ZnHg5S2Te4 (P3m1) was studied in DFT (PBEsol), where its arithmetic mean of the Voigt and Reuss shear moduli equals 15.08 GPa, its Young's modulus (Voigt–Reuss–Hill average) equals 40.84 GPa, its C11 equals 70.79 GPa, its C12 equals 35.24 GPa, its C13 equals 32.13 GPa and its C33 equals 80.05 GPa.